Computed values

compound, symmetry, case, theory, remark, formation energy [eV]
Al5GaAs2Sb4, C2, "neutral As-on-Al antisite defect (site 2 of 5), 36-atom cell, μi = μi(pure element)", DFT (PBE), doubtful: it includes the strain energy of another functional's geometry, 1.58
ordered Sc0.5In0.5N, R-3m, "neutral N monovacancy (next to 3 In and 3 Sc), 32-atom cell, μi = μi(pure element)", PET-OMAD-S+D3(BJ) (machine-learned potential), -, 2.58
AlB2N3, Cm, "neutral N monovacancy (next to 2 B), 30-atom cell, μi = μi(pure element)", rSCAN, doubtful: it includes the strain energy of another functional's geometry, 5.85
ordered Mg0.5Cd0.5, P3m1, "neutral Cd monovacancy (site 1 of 3), 24-atom supercell, Mg-rich conditions", MACE-MPA-0 (machine-learned potential), -, 0.37
AlSc4N5, R-3m, "neutral N vacancy (site 3 of 3), 40-atom cell, from the pure elements", r²SCAN+rVV10, doubtful: it includes the strain energy of another functional's geometry, 4.39
ordered Ga0.5Al0.5Sb, P3m1, "neutral Sb monovacancy (site 1 of 6), 36-atom cell, μi = μi(pure element)", PET-OMat-S+D3(BJ) (machine-learned potential), -, 2.76
WO3 (tungstic oxide), P4/mmm, "neutral O monovacancy (site 2 of 2), O-rich chemical potentials, 32 atoms per supercell, biaxial ε∥ = +2% in (001)", DFT (PBEsol), doubtful, 3.13
willemite-II Si3N4, I-43d, "neutral H interstitial, 28-atom cell, Si-rich", PW91, doubtful: it includes the strain energy of another functional's geometry, 3.34
Hf4AlN3, P63/mmc, "neutral N vacancy (site 2 of 2), 48-atom cell, from the pure elements", DFT (PBE), doubtful, 3.44
chalcopyrite CuGaSe2, I-42d, "neutral Se vacancy, 32-atom cell, from the pure elements", DFT (PBE), doubtful: it includes the strain energy of another functional's geometry, 2.18
ScTaC2, R-3m, "neutral interstitial B, 28-atom cell, μi = μi(pure element)", DFT (PBE), -, 2.17
MgZn2S3, R3m, "neutral S vacancy (next to 1 Mg and 3 Zn), 24-atom cell, from the pure elements", PET-OMat-S+D3(BJ) (machine-learned potential), -, 4.08
CoNi2S4, I4_1/amd, "neutral Ni-on-Co antisite defect, 28-atom cell, μi = μi(pure element)", DFT (PBE), -, 0.06
AgSe, F-43m, "neutral Ag-on-Se antisite defect, 32-atom supercell, Se-rich conditions", DFT (r2SCAN), -, 0.37
MoCrAl, I4mm, "neutral Mo monovacancy, 27-atom cell, μi = μi(pure element)", DFT (r2SCAN), doubtful: it includes the strain energy of another functional's geometry, 1.88
ScCu3In2O6, C2/m, "neutral In monovacancy, 36-atom cell, μi = μi(pure element)", DFT (PBEsol), doubtful, 4.98
La2Y2Lu2O9, P3m1, "neutral O monovacancy (next to 1 Lu and 3 Y), 45-atom cell, μi = μi(pure element)", DFT (r2SCAN), doubtful: it includes the strain energy of another functional's geometry, 6.96
YSc2InN4, I-4m2, "neutral N vacancy (next to 1 In, 3 Sc and 2 Y), 32-atom cell, from the pure elements", DFT (PBEsol), doubtful: it includes the strain energy of another functional's geometry, 2.98
ordered Ge1.5Si1.5N4, Imm2, "neutral Si monovacancy (6-fold site), 28-atom cell, μi = μi(pure element)", DFT (r2SCAN), "doubtful: the cell, or its vacuum, may be too small for this result", 9.01
Ti3GeO8, P2/m, "neutral Ti monovacancy (site 2 of 2), 48-atom cell, μi = μi(pure element)", MACE-MPA-0+D3(BJ) (machine-learned potential), -, 13.74
Hf4Co7Ge6, Im-3m, "neutral Hf monovacancy, 34-atom cell, μi = μi(pure element)", DFT (PBEsol), -, 3.34
ordered SnS0.5SeTe0.5, P3m1, "neutral Te-on-Se antisite defect (site 2 of 2), 24-atom cell, μi = μi(pure element)", PET-OMAD-S (machine-learned potential), doubtful: it includes the strain energy of another functional's geometry, 0.44
Ru2FeSn, Fm-3m, "neutral Ru monovacancy, 32-atom cell, μi = μi(pure element)", MACE-MPA-0 (machine-learned potential), -, 0.58
Al2CS, R3m, "neutral Al monovacancy (4-fold site), -2% biaxial strain in the (0001) plane of the ordered structure, 28-atom supercell, referenced to the pure elements", DFT (PBEsol), doubtful: it includes the strain energy of another functional's geometry, 4.12
α-tantalum metal, -, "neutral interstitial H, 32-atom cell, μi = μi(pure element)", DFT (PBE), -, -0.34
Ge5C, P3m1, "neutral H interstitial, 24-atom cell, C-rich", DFT (PBEsol), -, -0.50
TiSi (titanium monosilicide), Cmmm, "neutral Ti monovacancy, 32-atom supercell, Si-rich conditions", MACE-MPA-0 (machine-learned potential), -, 0.10
AuCrS2, R-3m, "neutral Cr vacancy, 32-atom cell, from the pure elements", LAK, doubtful: it includes the strain energy of another functional's geometry, 5.08
ordered ZnS0.8Se0.2, Cm, "neutral S monovacancy (site 4 of 4), 30-atom cell, μi = μi(pure element)", DFT (PBEsol), -, 3.75
NaScHgCd, P4mm, "neutral Sc-on-Cd antisite defect, 32-atom cell, μi = μi(pure element)", PET-MAD-S 1.6 (machine-learned potential), -, 0.86
Tl3ClBr2, P-6m2, "neutral H interstitial, under -2.4% of biaxial strain in the (0001) plane (on the ordered crystal's own axes), 24-atom cell, from the pure elements", AM05, doubtful: it includes the strain energy of another functional's geometry, 1.95
ordered Sn0.25Si0.25Ge0.5, P-4m2, "neutral Sn-on-Ge antisite defect, 32-atom cell, μi = μi(pure element)", DFT (PBEsol), -, 0.25